Computed values

ωB97M-V/SMD//B3LYP-D4 gives the fourth transition state in the aqueous cleavage of the Y-O bond of Y(OH)2(H2O)-OY(OH)2(H2O) (a cluster model of Y2O3) by H3PO4 (3 further explicit waters, etchant at 1 mol/L, a path on which the metal first binds the new group; at this point: H transfer) a WBI(Y–O_leaving) of 0.41, an intrinsic atomic orbital partial charge on the central yttrium atom of 1.46 e and an IAO charge on the leaving O of -0.81 e.